DFT results

* cubic Ca4O19Ru6 (I23, No. 197): DFT-r2SCAN bulk modulus 106 GPa
* trigonal CaO8P2Ti (P-3m1, No. 164): DFT-r2SCAN bulk modulus 98 GPa
* cubic Co6InSc12 (Im-3, No. 204): DFT-r2SCAN bulk modulus 75 GPa
* monoclinic H6N2Se4Zn (P21, No. 4): r2SCAN+rVV10 bulk modulus 19 GPa
* tetragonal BaO4Te (I41/a, No. 88): DFT-r2SCAN bulk modulus 63 GPa
* cubic MnNi2Zn (Fm-3m, No. 225): DFT-r2SCAN bulk modulus 163 GPa
* cubic OSc4 (Pm-3m, No. 221): DFT-r2SCAN bulk modulus 84 GPa
* Mg4MnRh5 (P4/mmm): DFT-r2SCAN bulk modulus 135 GPa
* orthorhombic F2O2PRb (Pnma, No. 62): DFT-r2SCAN bulk modulus 19 GPa
* orthorhombic BaGeIn2Mg (Imm2, No. 44): DFT-r2SCAN bulk modulus 43 GPa
* hexagonal ordered NbSe1.5S0.5 (P-6m2, No. 187): r2SCAN+rVV10 bulk modulus 47 GPa
* orthorhombic AlCaIn (Pnma, No. 62): DFT-r2SCAN bulk modulus 49 GPa
* orthorhombic Cu2RbTaTe4 (Ama2, No. 40): r2SCAN+rVV10 bulk modulus 24 GPa
* tetragonal ordered Ag3In0.5Ga0.5 (P4/mmm, No. 123): DFT-r2SCAN bulk modulus 94 GPa
* orthorhombic CaGaZn (Pnma, No. 62): DFT-r2SCAN bulk modulus 55 GPa
* tetragonal AgAl2LaPd (P4/nmm, No. 129): DFT-r2SCAN bulk modulus 89 GPa
* tetragonal FeO20Ru4Sr10 (I4/m, No. 87): r2SCAN+U bulk modulus 140 GPa
* RaPbF6 (R-3): DFT-r2SCAN bulk modulus 38 GPa
* CSnZr2 MAX phase: DFT-r2SCAN bulk modulus 137 GPa
* Ba3SrCa2 (P4/mmm): DFT-r2SCAN bulk modulus 10 GPa
* cubic NiO6Sr2Ti (Fm-3m, No. 225): r2SCAN+U bulk modulus 185 GPa
* hexagonal GdPdSb (P63mc, No. 186): DFT-r2SCAN bulk modulus 92 GPa
* triclinic Ag4Al3 (P-1, No. 2): DFT-r2SCAN bulk modulus 104 GPa
* monoclinic AsGe2S3Sc6 (C2/m, No. 12): DFT-r2SCAN bulk modulus 89 GPa
* monoclinic C3N2Ti6 (C2/m, No. 12): DFT-r2SCAN bulk modulus 228 GPa
* orthorhombic La6RhZn5 (Immm, No. 71): DFT-r2SCAN bulk modulus 55 GPa
* orthorhombic CrV3W2 (Cmmm, No. 65): DFT-r2SCAN bulk modulus 200 GPa
* orthorhombic Sm3Zn11 (Immm, No. 71): DFT-r2SCAN bulk modulus 82 GPa
* tetragonal Ba2FO3Rh (P4/nmm, No. 129): DFT-r2SCAN bulk modulus 97 GPa
* trigonal As2CaLaPt2 (P-3m1, No. 164): DFT-r2SCAN bulk modulus 95 GPa
* orthorhombic CuIn2Sr (Cmcm, No. 63): DFT-r2SCAN bulk modulus 46 GPa
* monoclinic ordered Bi2Te1.5Se1.5 (Cm, No. 8): r2SCAN+rVV10 bulk modulus 30 GPa